DFT results

[the relaxation of a second structure type (r2SCAN)] AcPtBi [P63/mmc, #194]: computed Kohn–Sham gap change on transformation to the half-Heusler phase = 0.00 eV, volume difference of the half-Heusler phase relative to the original structure = 5.0 %